Ba4FeGa2S6F4 (space group #62)
functional: r²SCAN
site moments (Fe): 3.48 μB

rubidium cobalt iron chloride (RbCoFeCl6) (space group #5)
functional: r²SCAN+U+rVV10
site moments (Co): 2.68 μB
site moments (Fe): 4.07 μB

potassium americium fluoride (K2AmF7) (space group #15)
functional: r²SCAN
site moments (Am): 3.70 μB

Cs2VBr2Cl4 (space group #139)
functional: r²SCAN+U+rVV10
site moments (V): 0.99 μB

intermetallic VCo5Ga2 (space group #139)
functional: r²SCAN
site moments (V): 0.10 μB
site moments (Ga): -0.03 μB

ZnPtSbO6 (space group #163)
functional: r²SCAN
site moments (Pt): 0.24 μB
site moments (O): 0.11 μB

actinium uranium neptunium nitride (Ac2UNpN6) (space group #225)
functional: r²SCAN
site moments (U): -0.09 μB
site moments (Np): 1.11 μB
site moments (N): -0.04 μB

Mg(VO)2(PO4)2 (space group #5)
functional: r²SCAN+U
site moments (V): 0.70 μB